Computed values

crystal; case; method; remark; initial-state Zn 1s binding-energy shift (relative to its element's mean in the defect-free film) [eV]; initial-state Zn 1s binding-energy shift (relative to the same atom without the defect) [eV]
amorphous InGaZnO4 of low density (4.75 g/cm³); "Zn atom (bonded to 3 O; to 4 O without the defect; 3.36 Å from the defect) at interstitial H (charge -1; as a hydroxyl; nearest metals Ga at 2.4 Å, Zn at 2.6 Å, In at 2.8 Å, Zn at 3.3 Å and Zn at 3.4 Å)"; r2SCAN; "not checked against measurements; a learned potential made the glass; metals trap two of the electrons, and in HSE06 such forms are almost never as stable as charge +1; includes a lasting rearrangement of the glass; without the cell's charged background, about 0.2 eV higher per unit of positive charge; with the core hole its sign may differ"; 0.28; 0.79
a-InZnO (In:Zn = 1:1); "Zn atom (bonded to 4 O; 2.39 Å from the defect) at interstitial H (charge -1; as a hydroxyl; nearest metals Zn at 2.4 Å, Zn at 2.6 Å, Zn at 2.7 Å, Zn at 2.7 Å and Zn at 2.9 Å)"; r2SCAN; "not checked against measurements; a learned potential made the glass; it may ionize in a larger cell; metals trap two of the electrons, and in HSE06 such forms are almost never as stable as charge +1; includes a lasting rearrangement of the glass; without the cell's charged background, about 0.2 eV higher per unit of positive charge; with the core hole its sign may differ"; 0.16; 0.35
amorphous mixed oxide of indium, gallium and zinc in the atomic proportions 1:1:2; "Zn atom (bonded to 4 O; 3.92 Å from the defect) at an O vacancy (charge 0; the missing O was bonded to 2 In and 2 Zn; nearest metals Zn at 1.7 Å, In at 1.8 Å, In at 2.5 Å, Zn at 2.6 Å and Zn at 3.5 Å)"; r2SCAN; "not checked against measurements; a learned potential made the glass; with the core hole its sign may differ"; -0.30; -0.20
amorphous mixed oxide of indium, gallium and zinc in the atomic proportions 1:1:4; "Zn atom (bonded to 4 O; 3.76 Å from the defect) at an O vacancy holding one H (charge +1; as H on metal; the missing O was bonded to 1 Ga and 3 Zn; nearest metals Ga at 1.7 Å, Zn at 1.9 Å, Zn at 2.5 Å, Zn at 2.6 Å and Zn at 3.2 Å)"; r2SCAN; "not checked against measurements; a learned potential made the glass; includes a lasting rearrangement of the glass; without the cell's charged background, about 0.2 eV higher per unit of positive charge; with the core hole its sign may differ"; 0.21; 0.18
amorphous mixed oxide of indium, gallium and zinc in the atomic proportions 2:1:1; "Zn atom (bonded to 4 O; 2.95 Å from the defect) at interstitial H (charge +1; as a hydroxyl; nearest metals Ga at 2.4 Å, In at 2.7 Å, In at 2.8 Å, Ga at 2.9 Å and Zn at 3.0 Å)"; r2SCAN; "not checked against measurements; a learned potential made the glass; without the cell's charged background, about 0.2 eV higher per unit of positive charge; with the core hole its sign may differ"; 0.26; 0.05
amorphous In-Zn oxide (In:Zn = 1:3); "Zn atom (bonded to 4 O; 3.41 Å from the defect) at an O vacancy (charge 0; the missing O was bonded to 2 In and 2 Zn; nearest metals In at 1.4 Å, Zn at 2.1 Å, In at 2.7 Å, Zn at 3.2 Å and Zn at 3.3 Å)"; r2SCAN; "not checked against measurements; a learned potential made the glass; includes a lasting rearrangement of the glass; with the core hole its sign may differ"; -0.09; -0.02
a-GaZnO (Ga:Zn = 1:2); "Zn atom (bonded to 4 O; 3.30 Å from the defect) at an O vacancy holding one H (charge +1; as H on metal; the missing O was bonded to 2 Ga and 1 Zn; nearest metals Ga at 1.7 Å, Zn at 2.9 Å, Ga at 3.0 Å, Zn at 3.4 Å and Zn at 3.4 Å)"; r2SCAN; "not checked against measurements; a learned potential made the glass; without the cell's charged background, about 0.2 eV higher per unit of positive charge; with the core hole its sign may differ"; 0.52; -0.17
amorphous In-Ga-Zn oxide (In:Ga:Zn = 3:1:2); "Zn atom (neighbours O at 1.99, 2.05, 2.05 and 2.14 Å; H at 1.82 Å; nearest metal In at 2.74 Å; 1.82 Å from the defect) at interstitial H (charge -1; as H on metal; nearest metals Zn at 1.8 Å, In at 1.9 Å, In at 2.8 Å, Zn at 3.1 Å and Ga at 3.3 Å)"; r2SCAN; "not checked against measurements; a learned potential made the glass; usually not the lowest form at this charge; without the cell's charged background, about 0.2 eV higher per unit of positive charge; with the core hole its sign may differ"; 0.12; -0.03
a-InZnO (In:Zn = 1:5); "Zn atom (bonded to 5 O; to 4 O without the defect; 3.67 Å from the defect) at an O vacancy (charge +2; the missing O was bonded to 4 Zn; nearest metals Zn at 2.1 Å, Zn at 2.5 Å, Zn at 2.6 Å, Zn at 2.7 Å and Zn at 3.7 Å)"; r2SCAN; "not checked against measurements; a learned potential made the glass; includes a lasting rearrangement of the glass; without the cell's charged background, about 0.2 eV higher per unit of positive charge; with the core hole its sign may differ"; 0.06; -0.21
amorphous mixed oxide of indium, gallium and zinc in the atomic proportions 1:2:1; "Zn atom (bonded to 4 O; 3.77 Å from the defect) at an O vacancy (charge 0; the missing O was bonded to 1 In, 1 Ga and 1 Zn; nearest metals Ga at 1.6 Å, Zn at 1.8 Å, In at 2.0 Å, Zn at 3.4 Å and Ga at 3.5 Å)"; r2SCAN; "not checked against measurements; a learned potential made the glass; with the core hole its sign may differ"; 0.43; 0.08
amorphous Ga-Zn oxide (Ga:Zn = 1:1); "Zn atom (neighbours O at 1.95, 2.07, 2.28 and 2.48 Å; H at 1.59 Å; nearest metal Zn at 3.13 Å; 1.59 Å from the defect) at interstitial H (charge -1; as H on metal; nearest metals Zn at 1.6 Å, Ga at 2.6 Å, Zn at 2.6 Å, Zn at 3.0 Å and Ga at 3.1 Å)"; r2SCAN; "not checked against measurements; a learned potential made the glass; usually not the lowest form at this charge; without the cell's charged background, about 0.2 eV higher per unit of positive charge; with the core hole its sign may differ"; 0.01; -0.29
amorphous mixed oxide of indium, gallium and zinc in the atomic proportions 5:1:6; "Zn atom (neighbours O at 1.96, 1.99 and 2.01 Å; H at 1.75 Å; nearest metal Zn at 3.23 Å; 1.75 Å from the defect) at an O vacancy holding one H (charge +1; as H on metal; the missing O was bonded to 1 In, 1 Ga and 2 Zn; nearest metals Zn at 1.9 Å, In at 2.0 Å, Ga at 2.9 Å, Zn at 3.5 Å and Zn at 3.6 Å)"; r2SCAN; "not checked against measurements; a learned potential made the glass; includes a lasting rearrangement of the glass; without the cell's charged background, about 0.2 eV higher per unit of positive charge; with the core hole its sign may differ"; 0.43; 0.39
amorphous mixed oxide of indium, gallium and zinc in the atomic proportions 1:3:6; "Zn atom (bonded to 4 O; 3.28 Å from the defect) at an O vacancy holding one H (charge +1; as H on metal; the missing O was bonded to 1 Ga and 3 Zn; nearest metals Zn at 1.8 Å, Zn at 1.9 Å, Zn at 2.3 Å, Ga at 2.8 Å and Zn at 3.3 Å)"; r2SCAN; "not checked against measurements; a learned potential made the glass; without the cell's charged background, about 0.2 eV higher per unit of positive charge; with the core hole its sign may differ"; -0.01; 0.08
amorphous In-Ga-Zn oxide (In:Ga:Zn = 2:2:1); "Zn atom (neighbours O at 1.88, 2.01 and 2.14 Å; H at 1.61 Å; nearest metal In at 3.27 Å; 1.61 Å from the defect) at interstitial H (charge -1; as H on metal; nearest metals Zn at 1.6 Å, In at 2.1 Å, Ga at 2.7 Å, In at 2.8 Å and In at 3.3 Å)"; r2SCAN; "not checked against measurements; a learned potential made the glass; usually not the lowest form at this charge; includes a lasting rearrangement of the glass; without the cell's charged background, about 0.2 eV higher per unit of positive charge; with the core hole its sign may differ"; 0.28; 0.41
amorphous mixed oxide of indium, gallium and zinc in the atomic proportions 1:3:2; "Zn atom (bonded to 4 O; 3.53 Å from the defect) at interstitial H (charge -1; as H on metal; nearest metals Ga at 1.5 Å, Zn at 2.6 Å, Ga at 3.0 Å, Ga at 3.0 Å and Ga at 3.1 Å)"; r2SCAN; "not checked against measurements; a learned potential made the glass; usually not the lowest form at this charge; without the cell's charged background, about 0.2 eV higher per unit of positive charge; with the core hole its sign may differ"; -0.18; -0.18
a-GaZnO (Ga:Zn = 1:5); "Zn atom (bonded to 4 O; 3.70 Å from the defect) at an O vacancy (charge +2; the missing O was bonded to 4 Zn; nearest metals Zn at 2.4 Å, Zn at 2.5 Å, Zn at 2.5 Å, Zn at 2.7 Å and Zn at 3.6 Å)"; r2SCAN; "not checked against measurements; a learned potential made the glass; without the cell's charged background, about 0.2 eV higher per unit of positive charge; with the core hole its sign may differ"; 0.30; 0.34
amorphous mixed oxide of indium, gallium and zinc in the atomic proportions 2:1:3; "Zn atom (bonded to 4 O; 3.70 Å from the defect) at an O vacancy holding one H (charge -1; as H on metal; the missing O was bonded to 1 In, 1 Ga and 2 Zn; nearest metals In at 1.9 Å, Ga at 1.9 Å, Zn at 2.4 Å, Zn at 2.4 Å and Zn at 3.4 Å)"; r2SCAN; "not checked against measurements; a learned potential made the glass; it may ionize in a larger cell; metals trap two of the electrons, and in HSE06 such forms are almost never as stable as charge +1; without the cell's charged background, about 0.2 eV higher per unit of positive charge; with the core hole its sign may differ"; -0.21; -0.25